Simulation summary

Crystal; Symmetry; Case; lab value; Functional; Result
Li₂FeTiO₄; Cm; -; -; r²SCAN linear response; "magnon bandwidth by linear response 53 meV; Curie-Weiss temperature by linear response -376 K; magnon speed by linear response 26.0 km/s"
BaCrS₂; P4/nmm; -; -; r²SCAN linear response; "magnon bandwidth by linear response 162 meV; Curie-Weiss temperature by linear response 611 K; magnon speed by linear response 4.7 km/s"
Rb₂MnCl₅; P4/mmm; -; -; r²SCAN linear response; "magnon bandwidth by linear response 31 meV; Curie-Weiss temperature by linear response -216 K; magnon speed by linear response 23.2 km/s"
KNaCoN; Pmmm; -; -; r²SCAN linear response; "magnon bandwidth by linear response 637 meV; Curie-Weiss temperature by linear response -1221 K; magnon speed by linear response 336.7 km/s; mean-field Néel temperature by linear response 1455 K"
Sr₃Fe₂O₅Cl₂; I4/mmm; -; -; r²SCAN linear response; "magnon bandwidth by linear response 134 meV; Curie-Weiss temperature by linear response -1237 K; magnon speed by linear response 48.3 km/s"
Ni₄FeO₅; C2/m; -; -; r²SCAN linear response; "magnon bandwidth by linear response 174 meV; Curie-Weiss temperature by linear response -333 K; magnon speed by linear response 38.8 km/s; mean-field Néel temperature by linear response 565 K"
KFeTe2; I-4m2; -; -; r²SCAN linear response; "magnon bandwidth by linear response 132 meV; Curie-Weiss temperature by linear response -1132 K; magnon speed by linear response 59.5 km/s; mean-field Néel temperature by linear response 1031 K"
Eu2NBr; P63/mmc; transition: Curie; -; the spins' linear response (PBE+U, then linear spin waves); "magnon bandwidth by linear response 13 meV; spin-wave stiffness by linear response 18 meV Å²"
Sr₃V₂H₂O₅; Immm; -; -; r²SCAN linear response; magnon bandwidth by linear response 169 meV
SrFe₂O₄; R32; -; -; r²SCAN linear response; "magnon bandwidth by linear response 193 meV; Curie-Weiss temperature by linear response -1615 K; magnon speed by linear response 68.5 km/s"
hematite (ferric oxide); -; -; Curie-Weiss temperature -2940 K (α, from susceptibility well above the Néel temperature); r²SCAN linear response; "magnon bandwidth by linear response 161 meV; Curie-Weiss temperature by linear response -1325 K; magnon speed by linear response 49.5 km/s; mean-field Néel temperature by linear response 1385 K"
CaFe₂Se₄; P4/nbm; -; -; r²SCAN linear response; "magnon bandwidth by linear response 196 meV; Curie-Weiss temperature by linear response -1691 K; magnon speed by linear response 98.2 km/s; mean-field Néel temperature by linear response 1588 K"
perovskite MgCoH₃; -; -; -; r²SCAN linear response; "magnon bandwidth by linear response 600 meV; Curie-Weiss temperature by linear response -1400 K; magnon speed by linear response 170.4 km/s"
K2MoCl6; I4/mmm; -; -; r²SCAN linear response; "magnon bandwidth by linear response 10 meV; Curie-Weiss temperature by linear response -41 K; magnon speed by linear response 7.9 km/s"
LiMnAlAs2; P-4m2; -; -; r²SCAN linear response; "magnon bandwidth by linear response 100 meV; Curie-Weiss temperature by linear response -629 K; magnon speed by linear response 40.7 km/s"
Cs2CoFe2O6; I-42d; -; -; r²SCAN linear response; "magnon bandwidth by linear response 288 meV; Curie-Weiss temperature by linear response -1973 K; magnon speed by linear response 83.1 km/s"
perovskite rubidium cobalt fluoride; -; -; Curie-Weiss temperature -180 K; r²SCAN linear response; "magnon bandwidth by linear response 46 meV; Curie-Weiss temperature by linear response -259 K; magnon speed by linear response 16.7 km/s"
CuZnO₂; Pmma; -; -; r²SCAN linear response; "magnon bandwidth by linear response 404 meV; Curie-Weiss temperature by linear response -235 K; magnon speed by linear response 170.9 km/s"
copper iron sulfide; I-42d; -; -; r²SCAN linear response; "magnon bandwidth by linear response 150 meV; Curie-Weiss temperature by linear response -1133 K; magnon speed by linear response 59.9 km/s"
copper manganese arsenide; Pnma; -; -; r²SCAN linear response; "magnon bandwidth by linear response 90 meV; Curie-Weiss temperature by linear response -1252 K; magnon speed by linear response 39.3 km/s"
Ra₂CoF₆; I4/mmm; -; -; r²SCAN linear response; "magnon bandwidth by linear response 34 meV; Curie-Weiss temperature by linear response -190 K; magnon speed by linear response 15.2 km/s"
Na2V2As2O; I4/mmm; -; -; r²SCAN linear response; "magnon bandwidth by linear response 394 meV; Curie-Weiss temperature by linear response -575 K; magnon speed by linear response 82.1 km/s"